- hexagonal GaPt2Ti (P63/mmc): r2SCAN enthalpy of formation -0.9 eV per atom
- monoclinic BeCd2S2Se2Zn (Pm): MACE-MPA-0 (machine-learned potential) bulk elastic modulus 57 GPa
- trigonal Ag2PdY3 (P-3m1): r2SCAN enthalpy of formation -0.5 eV per atom
- ScHfMo4 (F-43m), at 2.5 GPa: HISS volume per atom 18 Å3/atom
- tetragonal AlCu4GaScTi (P4/mmm): PBEsol bulk elastic modulus 134 GPa
- rhombohedral Al4AsP2Sb (R3m), (0001) in-plane biaxial strain of -1.5%: r2SCAN+D3(BJ) calculated smallest direct gap 1.199 eV
- Mn2AlB2 MAB phase (Cmmm): PET-OMat-S (machine-learned potential) (remark: without LO-TO splitting) maximum zone-center phonon frequency (no LO-TO splitting) 898 cm⁻¹
- trigonal Lu2O2Te (P-3m1), (10-10) in-plane biaxial strain of +0.5%: PET-OMat-S (machine-learned potential) min. optical phonon freq. at Γ (imag. as negative) 96.02 cm⁻¹
- tetragonal Cs2F5Mo (P4/mmm), (001) in-plane biaxial strain of -0.75%: HSE06 (remark: not the ground state) calculated band-gap energy 3.3 eV
- rhombohedral Li2RbSb (R-3m): WC min. optical phonon freq. at Γ (imag. as negative) 45.41 cm⁻¹
- orthorhombic ordered Sn0.4Si0.6 (Imm2): r2SCAN near-Fermi-level density of states (DOS, window half-width ≈ 0.2 eV) 0.045 states/eV per atom
- Ti2CuC (P63/mmc): MS-B86bl calculated band-gap energy 0.0 eV
- tetragonal Ti2W (I4/mmm), (001) in-plane biaxial strain of +1.5%: HSE06 calculated band-gap energy 0.0 eV
- tetragonal BaSnSr (P4/nmm): optB88-vdW (remark: doubtful: the gap is so narrow that the bands may be crossed or inverted) calculated smallest direct gap 0.048 eV
- orthorhombic AgGaIn (Ima2): PBEsol bulk elastic modulus 72 GPa
- tetragonal CuNb2Sn (P4/mmm): LDA enthalpy of formation -0.1 eV per atom